Simulation summary

Formula; Case; Method; Remark; Result
H2O2-mediated Ge–O bond scission in the GeO2 model cluster Ge(OGeH3)2(OH)-OGeH3 in water without cleavage of the etchant's O–O bond; 3 added explicit waters, c(etchant) = 1 mol/L, along the associative path; LC-ωPBE-D3(BJ)/SMD//B3LYP-D4; "this method missed its lab check; the change with temperature is unreliable"; log10 k (Eyring, per bond, k in s⁻¹, 80 °C, 1 M etchant) 0.2
aqueous Ga-As scission with OH⁻ as the etching species (GaCl2(H2O)-AsH2 cluster for GaAs); 3 more waters included explicitly, 1 mol dm⁻³ etchant, proceeds by hydrolysis; PBE0-D3(BJ)/SMD//B3LYP-D4; "this method missed its lab check; the metal has fewer neighbors than in many solids, so may react far more easily than its film; the metal may hold too few waters; ωB97M-V's barriers on metals are below measured ones"; log10 k (Eyring, per bond, k in s⁻¹, 25 °C, 1 M etchant) -5.8
aqueous scission of the indium–oxygen bond in In(OH)2(H2O)-OIn(OH)2(H2O) (a molecular model for In2O3) by HF in the presence of H3O⁺; extra explicit H2O: 3, etchant: 1 mol/L, preassociated, pathway: metal binds incoming ligand first; ωB97M-V/C-PCM//B3LYP-D4; "this method missed its lab check; a structure keeps a stray imaginary mode; the metal has fewer neighbors than in many solids, so may react far more easily than its film; the metal may hold too few waters; ωB97M-V's barriers on metals are below measured ones; forms with a further bridge, which can be much lower, were left out"; common logarithm of the transition-state theory (TST) rate per bond per second with 1 molar pre-associated etchant at 25 °C 1.1
Si nitride Si-N bond cleavage by OH⁻ (Si(OH)3-NHSi(NH2)3 cluster, aqueous phase); 3 added explicit waters, c(etchant) = 1 mol/L, along the associative path; PBE0-D3(BJ)/SMD//B3LYP-D4; "this method missed its lab check; the change with temperature is unreliable; ωB97M-V's Si-N barriers are far below those from measured etch rates"; log10 k (Eyring, per bond, k in s⁻¹, 80 °C, 1 M etchant) 3.1
the aqueous oxidation of the Si-H bond of SiH2(GeH3)-H (a cluster model of SiGe) by H2O2 with NH3; 3 further explicit waters, etchant at 1 mol/L, its parts already together, multistep oxidation; ωB97M-V/C-PCM//B3LYP-D4; "this method missed its lab check; the change with temperature is unreliable"; common logarithm of the transition-state theory (TST) rate per bond per second with 1 molar pre-associated etchant at 80 °C -5.5
aqueous oxidation of the Ge-H bond of Ge(GeH3)3-H (a cluster model of germanium) by peracetic acid with HF; 3 extra explicit H2O, preassociated etchant at 1 mol/L, concerted oxidation; ωB97M-V/C-PCM//B3LYP-D4; "this method missed its lab check; the change with temperature is unreliable; B3LYP-D4 and ωB97M-V disagree, so the saddle may be misplaced; probably too high, as this functional overestimates saddles with a long O-O bond; ωB97M-V's barriers for Ge and SiGe are far above those from measured etch rates"; common logarithm of the transition-state theory (TST) rate per bond per second with 1 molar pre-associated etchant at 80 °C -8.8
Si-N bond breaking in silicon nitride (modeled by the cluster Si(NHSiH3)2(OH)-NHSiH3) by an aqueous F⁻/NH4⁺ etchant; associative mechanism, 3 additional explicit waters, preformed etchant complex at 1 mol/L; r²SCAN-D4/SMD//B3LYP-D4; "this method missed its lab check; the change with temperature is unreliable; ωB97M-V's Si-N barriers are far below those from measured etch rates"; common logarithm of the transition-state theory (TST) rate per bond per second with 1 molar pre-associated etchant at 80 °C 4.9
aqueous-phase rupture of the Ge–O linkage in Ge(OH)3-OSiH3, a cluster mimicking the oxide on SiGe, by the OH⁻ anion; no additional explicit waters, 1 M etchant, associative pathway; r²SCAN-D4/SMD//B3LYP-D4; "this method missed its lab check; the change with temperature is unreliable; with so few waters the barrier may be far off"; log10 k (Eyring, per bond, k in s⁻¹, 80 °C, 1 M etchant) 6.4
aqueous scission of the silicon–nitrogen bond in Si(OH)3-N(CH3)SiH3 (a molecular model for SiCN) by HF in the presence of H3O⁺; associative mechanism, 3 additional explicit waters, preformed etchant complex at 1 mol/L; PBE0-D3(BJ)/SMD//B3LYP-D4; "this method missed its lab check; the change with temperature is unreliable; ωB97M-V's Si-N barriers are far below those from measured etch rates"; common logarithm of the transition-state theory (TST) rate per bond per second with 1 molar pre-associated etchant at 80 °C 8.4
the aqueous cleavage of the In-N bond of In(OH)F(H2O)-NHIn(OH)2(H2O) (a cluster model of InN) by HF with H3O⁺; 3 further explicit waters, etchant at 1 mol/L, its parts already together, a path on which the metal first binds the new group; r²SCAN-D4/SMD//B3LYP-D4; "this method missed its lab check; the metal has fewer neighbors than in many solids, so may react far more easily than its film; the metal may hold too few waters; ωB97M-V's barriers on metals are below measured ones; forms with a further bridge, which can be much lower, were left out"; common logarithm of the transition-state theory (TST) rate per bond per second with 1 molar pre-associated etchant at 25 °C -0.2
Br2 oxidation of the Si–H bond in Si(OSiH3)3-H in water (cluster model of native oxide on Si); one-step oxidation, [etchant] = 1 M, 3 extra explicit H2O; PBE0-D3(BJ)/SMD//B3LYP-D4; "this method missed its lab check; the change with temperature is unreliable"; log10 k (Eyring, per bond, k in s⁻¹, 80 °C, 1 M etchant) 2.4
NH3-assisted In-O hydrolysis step in aqueous etching of In2O3 (modeled by the In(OH)2(H2O)-OIn(OH)2(H2O) cluster); 3 more waters included explicitly, 1 mol dm⁻³ etchant, proceeds by hydrolysis; PBE0-D3(BJ)/SMD//B3LYP-D4; "this method missed its lab check; the change with temperature is unreliable; rough, as its top isn't a saddle; the metal has fewer neighbors than in many solids, so may react far more easily than its film; the metal may hold too few waters; ωB97M-V's barriers on metals are below measured ones; forms with a further bridge, which can be much lower, were left out"; log10 k (Eyring, per bond, k in s⁻¹, 80 °C, 1 M etchant) 8.4
Si-Si back-bond oxidation of edge SiH2-Si on an H-saturated Si10 cluster mimicking a (100) silicon face, by H2O2 and HCl in water; 3 extra explicit H2O, preassociated etchant at 1 mol/L, concerted oxidation; ωB97M-V/C-PCM//B3LYP-D4; "this method missed its lab check; the change with temperature is unreliable"; common logarithm of the transition-state theory (TST) rate per bond per second with 1 molar pre-associated etchant at 80 °C -9.5
HOCl-mediated oxidation of the silicon model compound Si(SiH3)3–H at the Si–H bond in aqueous solution; one-step oxidation, [etchant] = 1 M, 3 extra explicit H2O; PBE0-D3(BJ)/SMD//B3LYP-D4; "this method missed its lab check; only the oxidant's O transfer was searched, and its Cl transfer may be much faster"; log10 k (Eyring, per bond, k in s⁻¹, 25 °C, 1 M etchant) -7.1
wet-etch step in which HF in water breaks the Si-O bond of the SiO2 cluster model SiF3-OSiH3; 4 added explicit waters, c(etchant) = 1 mol/L, along the associative path; r²SCAN-D4/SMD//B3LYP-D4; "this method missed its lab check; the change with temperature is unreliable"; log10 k (Eyring, per bond, k in s⁻¹, 80 °C, 1 M etchant) 8.3
the aqueous cleavage of the Si-O bond of Si(OH)3-OB(OH)3⁻ (a cluster model of borosilicate glass) by HF2⁻ with NH4⁺; 3 further explicit waters, etchant at 1 mol/L, its parts already together, associative path; PBE0-D3(BJ)/SMD//B3LYP-D4; "this method missed its lab check; the change with temperature is unreliable"; common logarithm of the transition-state theory (TST) rate per bond per second with 1 molar pre-associated etchant at 80 °C 4.4